Simulation summary

A Ta interstitial defect in monoclinic ZrO2 in P21/c, monoclinic was studied in DFT (r2SCAN) (remark: the spin is unsure; a lower state may be missing), where its unpaired electrons (charge 0) equals 1.